Task: estimate the r2SCAN molecular dynamics result for the recoil ejection of WF2 from the surface of surface obtained by adding 7.1 F atoms per nm² to bare W(110) (kick along the outward normal to the group WF2 as a whole with ligands that it shared with its neighbours, which has 10 W-W and 3 F-W bonds to the surface and whose W lies 1.55 Å below the highest atom, 0.85 nm² cell at 0 K, one trajectory after a recoil of 12.25 eV).
Answer: PE gain (t = 16.32 fs) 1.60 eV, PE gain (t = 33.66 fs) 3.46 eV, PE gain (t = 54.76 fs) 5.19 eV, PE gain (t = 79.75 fs) 6.44 eV, PE gain (t = 108.87 fs) 7.40 eV and PE gain (t = 141.99 fs) 8.27 eV

Task: estimate the HSE06 on r2SCAN geometries result for interstitial Cu at the In core of the 30° Shockley partial in InP (space group F-43m) (Burgers vector 1/6⟨112⟩, line along ⟨110⟩, glide plane (111), core structure: glide set, with its core atoms paired along the line, one defect per 16.7 Å of line) (remark: the same calculation in r2SCAN missed its lab check in Si; includes the potential of a charged line, which depends on the cell).
Answer: dislocation binding energy for a Fermi level 0.83 eV above the valence band maximum, positive if attractive 0.41 eV and dislocation binding energy for a Fermi level 1.33 eV above the valence band maximum, positive if attractive 0.41 eV

Q: What does DD-r2SCAN give for Ni on Al's site in zinc-blende AlAs (space group F-43m) (in its lowest form at each charge) (remark: not checked against measurements)?
A: The relaxation volume in charge state 0 is -5.1 Å^3, the formation energy sensitivity to equibiaxial tensile strain in the (001) plane for the defect with charge 0, ∂E$_{form}$/∂ε is 26 meV/% and the strain coefficient of the formation energy for uniaxial stress along [110], tension positive, charge state q = 0 is 13 meV/%.

Task: estimate the HSE06-D3(BJ)//r2SCAN+rVV10 result for the reaction SiH2(g) + Cl* → SiH2Cl* (insertion in a surface bond) at a surface Ge atom on chlorine-passivated germanium (001) surface with 2×1 periodicity (2.56 nm² cell) (remark: not checked against measurements; a barrierless path may exist; a lower path may exist; other bonds change too).
Answer: activation barrier from the start of the path 1.25 eV and activation energy for the back reaction 2.41 eV

Task: estimate the LAK ΔSCF on r2SCAN geometries result for a Ga atom (with a share of the trapped electrons; neighbours O at 1.90, 1.91 and 1.93 Å; nearest metal Zn at 2.60 Å; 5.35 Å from the defect) at interstitial H (charge -1; as a hydroxyl; nearest metals Zn at 2.5 Å, Zn at 2.6 Å, Ga at 2.7 Å, Zn at 2.7 Å and Ga at 2.7 Å) in amorphous gallium-zinc oxide (1:2 Ga:Zn) (remark: not checked against measurements; a learned potential made the glass; metals trap two of the electrons, and in HSE06 such forms are almost never as stable as charge +1; includes a lasting rearrangement of the glass; without the cell's charged background, about 0.2 eV higher per unit of positive charge).
Answer: Ga 2p core-level shift (CLS) from the mean Ga binding energy in the pristine film -0.50 eV

Task: estimate the detailed balance with unit sticking on r2SCAN+rVV10//rev-vdW-DF2 result for ZrCl$_{4}$ on the Al-terminated (110) surface of D0₂₃ ZrAl$_{3}$ (remark: the same calculation in rev-vdW-DF2 missed its lab check on binding energies).
Answer: log10 of the desorption rate constant in s⁻¹ at 200 °C -9.4, log10 of the desorption rate constant in s⁻¹ at 300 °C -4.8 and log10 of the desorption rate constant in s⁻¹ at 400 °C -1.6

Q: What does r2SCAN+rVV10//rev-vdW-DF2 give for the reaction MoCp2Cl2* + O* → Mo(cyclo[CCHCHCHCH])CpCl2* + OH* on Mo(110) precovered with 9.1 O per nm² (1.75 nm² cell) (remark: the same calculation in rev-vdW-DF2 missed its lab check on clean surfaces' barriers; the barrier may be far too high, as the path may not begin at the reactant's lowest pose)?
A: The E$_{a}$ relative to separately adsorbed reactants is 1.63 eV.

Q: What does HSE06 on r2SCAN geometries give for a Zn atom (bonded to 4 O; 3.48 Å from the defect) at an O vacancy (charge 0; the missing O was bonded to 4 Zn; nearest metals Zn at 1.7 Å, Zn at 1.8 Å, Zn at 1.9 Å, Zn at 2.1 Å and Zn at 3.2 Å) in amorphous In-Zn oxide (In:Zn = 1:5) (remark: such values missed their lab check; a learned potential made the glass; it may ionize in a larger cell)?
A: The nuclear quadrupole coupling constant C_Q of ⁶⁷Zn is -16.5 MHz.

Q: What does r2SCAN+rVV10 give for a C atom (in a molecule with no bond to the surface; bonded to 2 H and 2 C; one of 2 alike) of intact adsorbed (benzene)(1,3-cyclohexadiene)ruthenium on hydroxylated α-Al2O3(0001), with 15.3 bridging OH per nm² (coverage 0.73 per nm²)?
A: The shortest C-H bond distance is 1.09 Å, the longest C-H bond distance is 1.10 Å, the lower end of the C–C bond-length range is 1.52 Å, the maximum bond distance r$_{max}$(C–C) is 1.53 Å and the z − z(top heavy atom of the adsorbate-free surface) is 5.3 Å.

Q: What does rev-vdW-DF2 give for CHOH adsorbed on Ru(0001) precovered with 2.9 CH2CHCH2 per nm² (1.02 nm² cell) (remark: an adsorbed state may be short-lived)?
A: The shortest adsorbate-to-substrate C–Ru bond distance is 2.06 Å, the shortest adsorbate-to-substrate O–Ru bond distance is 2.25 Å, the length of the C–H bond in the adsorbed state is 1.11 Å, the length of the C–O bond in the adsorbed state is 1.49 Å and the length of the O–H bond in the adsorbed state is 0.98 Å.

Q: What does HSE06 on r2SCAN+rVV10 geometries give for an α-In2Se3-type monolayer of In2Se2Te (Se-In-Te-In-Se from the bottom) (relaxed from a polar start, fourfold metal below and sixfold above) (remark: not checked against measurements; another form is lower than the polar one)?
A: The computed band-gap energy is 0.6 eV.

Task: estimate the HSE06 result for the (O$_{i}$–In$_{Si}$) defect complex in Si (net spin 1 μB at charge 0 and 0 μB at charge -1) (remark: the pair isn't bound at some charges; one vibration describes it poorly; such values missed their lab check).
Answer: effective phonon frequency ħΩ for charge state 0 in the 0/-1 configuration coordinate diagram 22 meV, Huang–Rhys factor in charge state -1, starting from the geometry of charge state 0 14, effective phonon frequency ħΩ for charge state -1 in the 0/-1 configuration coordinate diagram 25 meV and photoluminescence linewidth at 0 K for recombination of a conduction-band electron with the defect in charge state 0 0.08 eV